With r²SCAN, we obtain for SrCuZrS3 (Cmcm) an E_f of -1.64 eV per atom.

With r²SCAN, we obtain for K5NaH6 (C2/m) an E_f of -0.27 eV per atom.

With r²SCAN, we obtain for palladium copper telluride (Pd12Cu6Te) (R-3) an E_f of -0.11 eV per atom.

Calculations on Mg(HSO4)2 (P21/c) with r²SCAN yield an E_f of -1.65 eV per atom.

With r2SCAN+U+rVV10, we obtain for potassium barium manganese chloride (KBaMnCl5) (C2/c) an E_f of -2.18 eV per atom.

With r²SCAN, we obtain for Eu2ScNbO7 (Imma) an E_f of -3.32 eV per atom.

With r²SCAN, we obtain for antiperovskite MgCo3C (Pm-3m) an E_f of 0.05 eV per atom.

With r²SCAN, we obtain for HfMo4 intermetallic (C2/m) an E_f of 0.00 eV per atom.

Calculations on TlPbMnCl5 (C2/c) with r2SCAN+U+rVV10 yield an E_f of -1.35 eV per atom.

With r²SCAN, we obtain for TlMgPuO6 (P42nm) an E_f of -1.99 eV per atom.

Calculations on BaPd2GaSb (P4/nmm) with r²SCAN yield an E_f of -0.79 eV per atom.

Calculations on Ba2SbBr (C2/c) with r2SCAN+rVV10 yield an E_f of -1.80 eV per atom.